Calculated properties

| compound | symmetry | case | method | remark | surface formation energy [J/m²] |
|---|---|---|---|---|---|
| InGa3S4 | P21/m | (10-1) surface | r²SCAN+rVV10 | may be polar | 0.47 |
| rhombohedral LiAl6Si (20-25) | R-3m | - | r²SCAN+rVV10 | - | 0.87 |
| monoclinic Lu2O2(SO4) | C2/c | (101) facet | DFT-r2SCAN | - | 0.82 |
| cubic NaCu3Co4O12 (110) | Im-3 | - | DFT-r2SCAN | - | 1.07 |
| rhombohedral FeCoSi2 (12-32) | R3 | - | DFT-r2SCAN | - | 2.18 |
| orthorhombic TaNbFeOsSb2 (102) | Pmm2 | spin-restricted | DFT-r2SCAN | may be polar | 2.29 |
| trigonal Cu3GaAl2O6 (01-12) | P-3m1 | - | DFT-r2SCAN | - | 0.97 |
| monoclinic SrAs2 (001) | P2_1/c | - | r²SCAN+rVV10 | - | 0.73 |
| monoclinic CuB3SeS3 (100) | C2/m | - | DFT-r2SCAN | - | 0.56 |
| cubic Mg3ZnO4 (110) | Pm-3m | - | DFT-r2SCAN | - | 1.61 |
| Sr3AgHBrF3 | Imm2 | (001) surface | DFT-r2SCAN | - | 0.08 |
| hexagonal Sr2IrO4 (2-1-11) | P-62m | - | DFT-r2SCAN | - | 1.06 |
| Bi12AlO20 | I23 | (111) surface | DFT-r2SCAN | - | 0.45 |
| tetragonal NiPtS2 (111) | P4_2/m | spin-restricted | DFT-r2SCAN | - | 0.99 |
| orthorhombic Si2O3Se (001) | Ima2 | - | r²SCAN+rVV10 | - | 1.06 |
| ScHf2ZrOs4 | I4/mmm | (110) surface | DFT-r2SCAN | - | 2.78 |